1. amorphous Si3N4 with surface densities of 4.3 NH2 and 4.3 NH per nm², reaction ZrCp(NMe2)3 → ZrC11H23N3* (in which the surface's N-Si bond parts; ZrCp(NMe2)3 = (cyclopentadienyl)tris(dimethylamido)zirconium), 1.16 nm² cell, gas at 10 Pa: transition-state theory on r2SCAN+rVV10 (remark: this method missed its lab check on sticking probabilities; its edge-sharing tetrahedra may be unusually reactive; one patch of a glass that a learned potential made; other bonds change too; the slab has a lower form; with estimated vibrations) log10 of the net rate per site in s⁻¹, ignoring competing reactions (150 °C) -10.7, log10 of the net rate per site in s⁻¹, ignoring competing reactions (250 °C) -9.5, log10 of the net rate per site in s⁻¹, ignoring competing reactions (350 °C) -8.7, log10 of the net rate per site in s⁻¹, ignoring competing reactions (450 °C) -8.0
2. Li3In2 (R-3m), r2SCAN structure: PBEsol ballistic conductance per area (across the (0001) plane) 0.374 ×10¹⁵ S/m², ballistic conductance per area (across the (10-10) plane) 0.466 ×10¹⁵ S/m², ballistic conductance per area (across the (11-20) plane) 0.470 ×10¹⁵ S/m², ballistic conductance per area (across the (10-11) plane) 0.451 ×10¹⁵ S/m²
3. amorphous InGaZnO4 (cooled at 270 K/ps), O atom (bonded to 1 Ga and 2 Zn; 3.28 Å from the defect) at an O vacancy holding one H (charge -1; as H on metal; the missing O was bonded to 1 In and 3 Zn; nearest metals In at 1.6 Å, In at 1.8 Å, Zn at 2.0 Å, Zn at 3.6 Å and In at 3.9 Å): r2SCAN (remark: such values missed their lab check; a learned potential made the glass; metals trap two of the electrons, and in HSE06 such forms are almost never as stable as charge +1; includes a lasting rearrangement of the glass) quadrupole coupling C_Q of ¹⁷O 4.35 MHz, field-gradient asymmetry η 0.23
4. surface reaction CH2C(O)CHCHCHC* + O* ⟶ CH2C(O)CCHCHC* + OH* on the Rh(211) slab: harmonic transition-state theory on rev-vdW-DF2 (remark: this method missed its lab check on barriers) log10 of the forward rate constant in s⁻¹ (200 °C, per site at unit coverages) 2.3, log10 of the forward rate constant in s⁻¹ (300 °C, per site at unit coverages) 4.1, log10 of the forward rate constant in s⁻¹ (400 °C, per site at unit coverages) 5.4, log10 of the backward rate constant in s⁻¹ (300 °C, per site at unit coverages) 0.9
5. S at the coincidence interface of Mo(110) with Ti-terminated TiN(111), most stable interstitial site, one solute atom per 0.98 nm², matched at 14:13 surface cells, rotated by 0.8°, TiN strained by 0.2% and -2.7%: r2SCAN (remark: not checked against measurements; an idealized interface, with no sites tried inside the TiN) segregation energy from a substitutional site in bulk Mo (negative if bound) -1.47 eV
6. amorphous HfO2 with 6.7 OH per nm², reaction benzotriazole → C6H4N3* + H* (by N-H scission), 1.19 nm² cell: r2SCAN+rVV10 (remark: one patch of a glass that a learned potential made) length of the new H-O bond in the product 1.02 Å, length of the new N-Hf bond in the product 2.55 Å
7. (2×2) phase of fcc-site O on Ir(111) at 1/4 ML coverage, C atom (bonded to 2 H, C and Ga; one of 3 alike) of intact adsorbed GaEt3, coverage 0.98 per nm²: PBEsol ΔSCF on r2SCAN+rVV10 geometries (remark: its lab check passed, but had no case like this; at best metastable, as a reacted form is lower) core-level C 1s binding energy (from the Fermi level, calibrated to one measured line) 282.93 eV
8. NiSi(010) (Pnma, b < a and b < c) with 14.2 F atoms per nm² adsorbed on the clean surface, 1.13 nm² cell: r2SCAN+rVV10 (remark: a rebuilt layer, which a real surface needn't reach; the starting surface has a lower form) mean Bader charge before the modification (lifted surface Si bonded to 3 F of the added atoms) 0.30 e, mean Bader charge after the modification (lifted surface Si bonded to 3 F of the added atoms) 2.65 e, mean length of the intact back bonds to Ni before the modification (lifted surface Si bonded to 3 F of the added atoms) 2.616 Å, mean length of the intact back bonds to Ni after the modification (lifted surface Si bonded to 3 F of the added atoms) 2.218 Å